Relaxed structures from a DFT study of the gas-phase insertion Si(CH3)4 + GeH2 → CH3GeH2Si(CH3)2CH3

They can include metastable forms and fragments. Learned potentials proposed many of the starting structures.

A free molecule (4 C, 1 Ge, 14 H and 1 Si atoms, singlet), relaxed in ωB97X-D3(BJ):
20
pbc="F F F"
C -1.624 -1.379 -1.908
H -2.067 -0.413 -2.196
H -1.701 -2.065 -2.764
H -2.213 -1.793 -1.076
Ge 0.244 -1.134 -1.362
H 0.839 -2.518 -1.017
H 1.043 -0.603 -2.574
Si 0.396 0.347 0.479
C 2.187 0.57 0.989
H 2.266 1.258 1.846
H 2.638 -0.391 1.282
H 2.786 0.987 0.163
C -0.337 2.001 -0.021
H 0.218 2.445 -0.863
H -1.389 1.894 -0.329
H -0.303 2.714 0.82
C -0.59 -0.369 1.906
H -0.56 0.305 2.779
H -0.188 -1.345 2.218
H -1.647 -0.512 1.628
